Calculated properties

Mn5Si3Y [Cmcm]
functional: r2SCAN meta-GGA
heat of formation: -0.37 eV per atom

MgTa2Ni9 [P4/mmm]
functional: r2SCAN meta-GGA
heat of formation: -0.27 eV per atom

CsCuKSb [Cmcm]
functional: r2SCAN+rVV10
heat of formation: -0.42 eV per atom

CoNiSn2 [P2/m]
functional: r2SCAN meta-GGA
heat of formation: -0.07 eV per atom

Nd2As4O9 [P-1]
functional: r2SCAN meta-GGA
heat of formation: -2.20 eV per atom

InSr3Zn3 [C2/m]
functional: r2SCAN meta-GGA
heat of formation: -0.30 eV per atom

BaH6LiMn [P-6m2]
functional: r2SCAN meta-GGA
heat of formation: -0.34 eV per atom

Ba2MgNbO6 [Fm-3m]
functional: r2SCAN meta-GGA
heat of formation: -2.94 eV per atom

O12Ra3SrW2Zn2 [R3m]
functional: r2SCAN meta-GGA
heat of formation: -2.62 eV per atom

Y2Pt4CuSi3 [P-4m2]
functional: r2SCAN meta-GGA
heat of formation: -1.07 eV per atom

InTa3 [P4/mmm]
functional: r2SCAN meta-GGA
heat of formation: 0.00 eV per atom

As2CaFeNi [I-4m2]
functional: r2SCAN meta-GGA
heat of formation: -0.65 eV per atom

Bi2KO6Sb [R3]
functional: r2SCAN meta-GGA
heat of formation: -1.46 eV per atom

Cl6K5Na [C2/m]
functional: r2SCAN+rVV10
heat of formation: -2.25 eV per atom

BiCaF5 [P21/c]
functional: r2SCAN meta-GGA
heat of formation: -3.27 eV per atom

Ba2PN3 [Cmcm]
functional: r2SCAN meta-GGA
heat of formation: -1.01 eV per atom

Ni2P2PuSr [P-3m1]
functional: r2SCAN meta-GGA
heat of formation: -1.06 eV per atom

CoLa2Mg4Pd [Amm2]
functional: r2SCAN meta-GGA
heat of formation: -0.27 eV per atom

BrISe2Zr [P-1]
functional: r2SCAN+rVV10
heat of formation: -1.17 eV per atom

Ca6SnZn2 [Immm]
functional: r2SCAN meta-GGA
heat of formation: -0.34 eV per atom

B2GaPt9Y3 [P-3m1]
functional: r2SCAN meta-GGA
heat of formation: -0.94 eV per atom

MgNiRhTi [F-43m]
functional: r2SCAN meta-GGA
heat of formation: -0.52 eV per atom

CLa8Pd2Ru [P2/m]
functional: r2SCAN meta-GGA
heat of formation: -0.35 eV per atom

MgAu2Zn3 [Immm]
functional: r2SCAN meta-GGA
heat of formation: -0.28 eV per atom

Al12IrMg16 [Cm]
functional: r2SCAN meta-GGA
heat of formation: -0.08 eV per atom

Mn3O24P6V [R3]
functional: r2SCAN+U
heat of formation: -2.17 eV per atom

La3Pd3Te4 [I-43d]
functional: r2SCAN+rVV10
heat of formation: -1.40 eV per atom

Mn2Se3 [P-3m1]
functional: r2SCAN+rVV10
heat of formation: -0.75 eV per atom

Al2Cl8Ge [C2/m]
functional: r2SCAN+rVV10
heat of formation: -1.57 eV per atom

Ca3P4U [P2/c]
functional: r2SCAN meta-GGA
heat of formation: -1.29 eV per atom

SnTe4Tl2U [P2/m]
functional: r2SCAN+rVV10
heat of formation: -0.59 eV per atom

Cl6Na2Pa [P42/mnm]
functional: r2SCAN+rVV10
heat of formation: -2.23 eV per atom